Computed values

Formula	System	Functional	Remark	Result
bare (110) face of tungsten	reaction [C6H12BO2]* + MoCl5 → Cl* + [C6H12BO2]MoCl4* at a full inhibitor layer of pinacolborane (bound by HBpin → BC6H12O2* + ½ H2; 2.7 per nm²), 1.48 nm² of surface per supercell	optB88-vdW//r2SCAN+rVV10	not checked against measurements; the top may be a constrained point on the way into the layer; the top may be too high	transition-state energy referenced to the reactants at infinite separation 0.31 eV
bare (111) face of copper	reaction HfCl4 → HfCl3* + Cl* at a full inhibitor layer of CF3C2H4SH (bound by CF3C2H4SH → C3H4SF3* + ½ H2; 6.1 per nm²), 1.48 nm² of surface per supercell	optB88-vdW//r2SCAN+rVV10	not checked against measurements; a higher saddle may lie on the way; a surface atom is drawn up, over an unknown barrier; an unconfirmed saddle	transition-state energy referenced to the reactants at infinite separation 2.53 eV; transition-state energy relative to the adsorbed state 3.02 eV; ΔETS = ETS(with inhibitor) − ETS(without inhibitor), best site on each surface 3.24 eV
bare (0001) face of ruthenium	reaction [C6H5S]* + HfCp(NMe2)3 → NMe2* + [C6H5S]Hf(C5H5)(NMe2)2* (HfCp(NMe2)3 = (cyclopentadienyl)tris(dimethylamido)hafnium) at a full inhibitor layer of benzenethiol (bound by PhSH → C6H5S* + ½ H2; 1.9 per nm²), 1.57 nm² of surface per supercell	rev-vdW-DF2//r2SCAN+rVV10	not checked against measurements; an unconfirmed saddle	transition-state energy referenced to the reactants at infinite separation 1.49 eV; transition-state energy relative to the adsorbed state 2.25 eV
amorphous HfO₂ with 6.7 OH/nm²	reaction [C6H5O3P]H* + Hf(NMe2)4 → [C6H5O3P]Hf(NMe2)3* + HNMe2 (Hf(NMe2)4 = tetrakis(dimethylamido)hafnium) at a full inhibitor layer of phenylphosphonic acid (bound by PhPO3H2 + OH* → PC6H5O3* + H* + H2O; 3.3 per nm²), 1.19 nm² of surface per supercell	optB88-vdW//r2SCAN+rVV10	not checked against measurements; one patch of a glass that a learned potential made; the top may be a constrained point on the way into the layer	transition-state energy referenced to the reactants at infinite separation -0.20 eV
clean (100)-oriented TiN surface	reaction Y(MeCp)3 → Y(MeCp)2* + MeCp* (Y(MeCp)3 = tris(methylcyclopentadienyl)yttrium) at a full inhibitor layer of aniline (bound by aniline → C6H6N* + ½ H2; 4.5 per nm²), 1.78 nm² of surface per supercell	rev-vdW-DF2//r2SCAN+rVV10	not checked against measurements; a surface atom is drawn up, over an unknown barrier; from a constrained structure, not a true saddle; its electronic state is in doubt	transition-state energy referenced to the reactants at infinite separation 5.00 eV; transition-state energy relative to the adsorbed state 5.48 eV; ΔETS = ETS(with inhibitor) − ETS(without inhibitor), best site on each surface 5.37 eV
amorphous SiO2 with 4.1 OH per nm²	reaction O-[C3H9Si]* + Y(MeCp)3 → O-Y(MeCp)2* + [C3H9Si]MeCp (Y(MeCp)3 = tris(methylcyclopentadienyl)yttrium) at a full inhibitor layer of (dimethylamino)trimethylsilane (bound by SiMe3(NMe2) + H* → SiC3H9* + C2H7N; 2.8 per nm²), less one molecule per cell,, 1.45 nm² cell	optB88-vdW//r2SCAN+rVV10	not checked against measurements; a higher saddle may lie on the way; from a constrained structure, not a true saddle; one patch of a glass that a learned potential made; the slab has a lower form	transition-state energy referenced to the reactants at infinite separation 2.14 eV; transition-state energy relative to the adsorbed state 3.41 eV